DFT results

transition-state theory on r2SCAN+rVV10 run on bare Mo(110), MoO2Br2 adsorbed on a full inhibitor layer of acetylacetone (enol) (bound by Hacac → C5H7O2* + ½ H2; 3.3 per nm²), less one molecule per cell,, 1.54 nm² cell (remark: not checked against measurements; with estimated vibrations) finished: Arrhenius activation energy of molecular desorption (400 °C) = 4.60 eV, log10 of the prefactor of molecular desorption in s⁻¹ (400 °C) = 18.2, log10 of the rate constant of molecular desorption in s⁻¹ (250 °C) = -26.2, log10 of the rate constant of molecular desorption in s⁻¹ (400 °C) = -16.3, log10 of the rate constant of molecular desorption in s⁻¹ (550 °C) = -10.0
transition-state theory on r2SCAN+rVV10 run on hydrogenated amorphous silicon nitride (SiN:H) with 20% H (modelled as Si44N62H26), reaction Si-H + HF → Si-F + H2 of one molecule with one Si-H bond, at one 1.47 Å bond picked as typical, with the attacked Si bonded to H at 1.47, N at 1.74, N at 1.75 and N at 1.77 Å, and the leaving H to 1 Si (remark: not checked against measurements; the glass is a bond-switching model; no tunnelling or back reaction) finished: log10 of the prefactor in s⁻¹ (including the zero-point term, 25 °C) = 13.7, log10 of the rate constant in s⁻¹ (once the molecule is beside the bond, 400 °C) = -1.6, log10 of the rate per bond in s⁻¹ (in equilibrium with the gas at 1 bar, 400 °C) = -3.0, log10 of the prefactor in s⁻¹ (including the zero-point term, 400 °C) = 13.1, log10 of the rate constant in s⁻¹ (once the molecule is beside the bond, 900 °C) = 4.5, log10 of the rate per bond in s⁻¹ (in equilibrium with the gas at 1 bar, 900 °C) = 0.8
r2SCAN+rVV10 run on polar orthorhombic (Pca21) ZrO2 with Zn on 9.38% of the cation sites and compensating vacancies on 4.69% of the O sites, fully relaxed, one Zr29Zn3O61 special quasirandom structure (SQS), single-domain, x_1 along the long axis and x_3 along P, with P referenced to fluorite (remark: not checked against measurements) finished: piezoelectric constant e33 = -0.97 C/m², piezoelectric constant e31 = -0.82 C/m², piezoelectric constant e32 = -1.36 C/m², piezoelectric constant e15 = -0.12 C/m², piezoelectric constant e24 = 0.61 C/m²
CCSD(T)//ωB97X-D3(BJ) run on gas-phase dissociative ionization e⁻ + GeMeF2 → GeMeF + F⁺ + 2 e⁻ (remark: not checked against measurements) finished: thermochemical threshold energy at 0 K = 21.19 eV
HSE06 on r2SCAN geometries run on a-InGaZnO4, Ga atom (with a share of the trapped electrons; neighbours O at 1.89, 1.90 and 1.91 Å; nearest metal Zn at 2.46 Å; 2.65 Å from the defect) at interstitial H (charge -1; as a hydroxyl; nearest metals In at 2.6 Å, Zn at 2.6 Å, Ga at 2.7 Å, In at 2.7 Å and In at 2.7 Å) (remark: such values missed their lab check; a learned potential made the glass; metals trap two of the electrons, and in HSE06 such forms are almost never as stable as charge +1) finished: quadrupole coupling C_Q of ⁷¹Ga = -21.6 MHz, field-gradient asymmetry η = 0.46
transition-state theory on optB88-vdW//r2SCAN+rVV10 run on methylated amorphous SiO2 (a model of SiOCH), with 2.8 Si-CH3 and 1.4 OH per nm², MoO2Cl2 adsorbed on a full inhibitor layer of acetic acid (bound by AcOH + OH* → C2H3O2* + H2O; 0.7 per nm²), 1.45 nm² cell (remark: not checked against measurements; one patch of a glass that a learned potential made; the slab may have a lower form; with estimated vibrations) finished: log10 of the rate constant of molecular desorption in s⁻¹ (250 °C) = 11.8, log10 of the rate constant of molecular desorption in s⁻¹ (400 °C) = 12.9
LDA run on antipolar orthorhombic (Pbca) HfO2 with Al on 3.12% of the cation sites, Gd on 3.12% of the cation sites and compensating vacancies on 1.56% of the O sites, stress-free, one quasi-random Hf30AlGdO63 cell (remark: not checked against measurements) finished: shortest edge of the pseudocubic cell = 4.955 Å, middle edge of the pseudocubic cell = 5.013 Å, longest edge of the pseudocubic cell = 5.172 Å
harmonic transition-state theory on optB88-vdW//rev-vdW-DF2 run on TaN(10-11) surface reaction TaBr2* → TaBr* + Br* (ε phase, N-terminated slab) (remark: the same calculation in rev-vdW-DF2 missed its lab check on barriers) finished: log10 of the forward rate constant in s⁻¹ (200 °C) = 12.4, log10 of the forward rate constant in s⁻¹ (300 °C) = 12.5, log10 of the forward rate constant in s⁻¹ (400 °C) = 12.5, log10 of the backward rate constant in s⁻¹ (300 °C, per site at unit coverages) = 8.7
rev-vdW-DF2 run on surface species Al(C2H5)(pentane-2,4-dionato) on aluminum/rhodium-terminated RhAl(110), acac: acetylacetonate finished: shortest bond from adsorbate Al to surface Rh = 2.50 Å, shortest bond from adsorbate Al to surface Al = 2.76 Å, shortest bond from adsorbate C to surface Rh = 2.23 Å, shortest bond from adsorbate O to surface Al = 1.87 Å, Al-C bond length within the adsorbate = 1.96 Å, longest C-C bond length within the adsorbate = 1.54 Å
detailed balance with unit sticking on optB88-vdW//rev-vdW-DF2 run on Al(N(CH3)2)2(Me-amd) adsorbed on Al-terminated θ-CuAl2(001), Me-amd: N,N'-dimethylacetamidinate (remark: the same calculation in rev-vdW-DF2 missed its lab check on binding energies) finished: log10 of the desorption rate constant in s⁻¹ (200 °C) = -3.9, log10 of the desorption rate constant in s⁻¹ (300 °C) = 1.0, log10 of the desorption rate constant in s⁻¹ (400 °C) = 4.4
ωB97X-D3(BJ) run on gas-phase oxidative addition Ru(C2H5)Cp(CO) + H2O → RuH(C2H5)Cp(OH)(CO) (remark: a species has a lower, rearranged form) finished: reaction entropy at 298 K and 1 bar = -148.0 J/(mol K), zero-point contribution to the reaction enthalpy = 7.7 kJ/mol
LC-ωPBE-D3(BJ)/SMD//B3LYP-D4 run on aqueous cleavage of the In-O bond of In(OH)2(H2O)-OGa(OH)2(H2O) (a cluster model of an oxide of In, Ga, Zn or Sn, such as IGZO or ITO) by F⁻, microsolvated by 3 extra waters, 1 mol/L etchant, metal binds the entering ligand first (remark: this method missed its lab check; the change with temperature is unreliable; the metal has fewer neighbors than in many solids, so may react far more easily than its film; the metal may hold too few waters; ωB97M-V's barriers on metals are below measured ones; forms with a further bridge, which can be much lower, were left out) finished: log10 of the Eyring rate per bond in s⁻¹ (80 °C, 1 mol/L of etchant) = 8.3
r2SCAN on r2SCAN+rVV10 geometries run on W(110), with half a layer of O in threefold hollows (2×1), surface W atom (bonded to 2 O and 10 W; 1.1 Å below the surface's top heavy atom; one of 8 alike) finished: Bader charge of W (ground state) = 0.63 e, Bader charge of W (with the core hole, counting its charge) = 0.09 e
LDA on PBEsol geometries run on TiSi2 [Fddd], H atoms randomly occupying interstitial sites, concentration of 2.9 per 100 host sites finished: density of states at the Fermi level = 0.35 states/(eV atom)
PBEsol on HSE06 geometries run on diamond cubic Si [Fd-3m], interstitial vanadium (V, which isn't a vacancy), charge 0, spin 5/2, about Td symmetry, nucleus: Si with 4 Si at 2.35 to 2.36 Å, 4.51 Å from the atom with the most spin, mean of 12 alike (remark: the ground state is unsure; the isotropic part lacks core polarization) finished: isotropic ²⁹Si hyperfine coupling a = -4.69 MHz, axial ²⁹Si hyperfine coupling b (A∥ = a + 2b) = -0.06 MHz
transition-state theory on r2SCAN+rVV10 run on bare Ru(0001), tetrakis(ethylmethylamido)hafnium adsorbed on a full inhibitor layer of 3-hexyne (bound by hexyne → C6H9* + ½ H2; 3.2 per nm²), less one molecule per cell,, 1.57 nm² cell, gas at 10 Pa (remark: not checked against measurements; with estimated vibrations) finished: log10 of the equilibrium fractional coverage by the intact molecule, ignoring reactions (250 °C) = -10.1
r2SCAN run on HfSiO4 [I41/amd], pair made of hydrogen at an interstitial site and an aluminum substitutional on silicon, charge 0, C1 symmetry, local vibrational mode: the 4th highest of 4, mostly of atoms other than the defect's H, in a phonon gap (remark: may lie within the host's longitudinal optical band) finished: share of the mode's kinetic energy (on an O 0.98 Å from the defect's H) = 0.58, share of the mode's kinetic energy (on a nearby Al) = 0.20, share of the mode's kinetic energy (on the defect's H) = 0.07
rev-vdW-DF2 on r2SCAN+rVV10 geometries run on one Fe atom on free-standing monolayer 1H-MoS2 with Nb in place of one Mo (remark: not checked against measurements; the path crosses beside the opening) finished: barrier to pass through the sheet from where it lands = 2.36 eV
LC-ωPBE-D3(BJ)/SMD//B3LYP-D4 run on aqueous cleavage of the Ge-Si bond of Ge(OSiH3)(SiH3)2-SiH3 (a cluster model of SiGe under its native oxide) by water, pure water, 3 explicit water molecules added, direct reaction, no adduct formed (remark: this method missed its lab check; ωB97M-V's barriers for Ge and SiGe are far above those from measured etch rates) finished: Gibbs energy barrier at 25 °C (largest rise from the reactants or any minimum reached first) = 173.3 kJ/mol, log10 of the Eyring rate per bond in s⁻¹ (25 °C, in pure water) = -17.6
HSE06 on r2SCAN+rVV10 geometries run on wurtzite-structure Al0.67Sc0.33N with 8.33% of its cation sites occupied by Ga, (0001) film, +3% biaxial strain, Al28Sc16Ga4N48 SQS cell, homogeneous polarization switching via the h-BN-like structure (remark: not checked against measurements) finished: switching barrier = 84.2 meV per formula unit
optB88-vdW//rev-vdW-DF2 run on NO adsorbed on TiN(100) exposing both N and Ti atoms (remark: the same calculation in rev-vdW-DF2 missed its lab check) finished: adsorption energy (negative if bound) = -2.00 eV, formation energy (against NH3(g), H2O(g) and H2(g)) = 2.10 eV
RPBE ΔSCF on r2SCAN+rVV10 geometries run on Si-terminated bare CoSi2(111) surface (outermost trilayer Si-Co-Si), N atom (bonded to 3 Si, and to Si of the surface) of intact adsorbed trisilylamine, adsorbate coverage of 0.91 per nm² (remark: not checked against measurements; at best metastable, as a reacted form is lower) finished: core-level N 1s binding-energy shift (relative to N bonded to 3 Si in gaseous SiH3(NSi2H6), after adding the adsorbate-free surface's work function) = -0.12 eV
r2SCAN+rVV10 run on a 3-atom Ru cluster on bare IrO2(110), lowest form found, unreacted with the surface (remark: this method missed its lab check; the thin slab distorts) finished: energy per atom relative to the bulk metal = 1.59 eV, binding energy per atom against free atoms (positive if bound) = 5.08 eV
transition-state theory on ωB97M(2)//PBE0-D3(BJ) run on gas-phase reaction CrCp2 + NH3 → CrCp(NH2) + CpH (remark: not checked against measurements; a ground state's spin is unsure; the products need a change of spin; the barrier from the reactants' complex may be much higher) finished: log10 of the rate per molecule in s⁻¹ under 100 Pa of the co-reactant (200 °C) = -18.5, log10 of the rate per molecule in s⁻¹ under 100 Pa of the co-reactant (300 °C) = -14.9, log10 of the rate per molecule in s⁻¹ under 100 Pa of the co-reactant (400 °C) = -12.3